Simulation summary

At the r2SCAN meta-GGA level, Ge on an interstitial site at the Shockley partial with a 90° angle between Burgers vector and dislocation line in Si (silicon) (Fd-3m, no. 227) (Burgers vector 1/6⟨112⟩, line along ⟨110⟩, glide plane (111), core structure: glide set, with the single-period reconstruction, one defect per 15.4 Å of line) (remark: this method missed its lab check; the clean core has a lower form, which was corrected for) shows a defect–dislocation binding energy at midgap EF, q = 0 at the core and q = +2 in the bulk, positive for attraction of 2.12 eV, a defect–dislocation binding energy for q = 0, positive for attraction of 2.18 eV and a defect–dislocation binding energy for q = -1, positive for attraction of 2.47 eV.
At the dielectric-dependent r2SCAN hybrid on r2SCAN geometries level, interstitial N at the C core of the vacancy-type Frank partial dislocation in SiC (silicon carbide) (P6₃mc, no. 186) (4H polytype, b = 1/4[0001], line direction ⟨11-20⟩, fault plane (0001), lowest-energy core found, one defect every 12.3 Å along the line) (remark: the same calculation in r2SCAN missed its lab check in Si; the clean core has a lower form, which was corrected for; the core shifts or is rebuilt, so it depends on the defects' spacing) shows a defect–dislocation binding energy at midgap EF, q = +1 at the core and q = 0 in the bulk, positive for attraction of 4.23 eV.